Calculated properties

At the GGA-PBEsol level, a (001)-oriented surface of MnP-type palladium monosilicide (slab thickness = 12.2 Å) shows an average nearest-neighbor distance ⟨d_NN⟩ of 2.420 Å, a film thickness measured between the outermost atomic centers of 10.98 Å and a shortest interatomic distance d_min of 2.406 Å.
According to r2SCAN meta-GGA, a Ga-for-Zn substitution in MgZnO2 (R-3m, #166) (on 1 of 8 sublattice sites) has a unit-cell edge length a of 3.011 Å, a lattice parameter c of 29.50 Å, a mean dopant–neighbour distance over the 6 closest atoms of 2.070 Å and a change in average atomic volume of 1.526 %.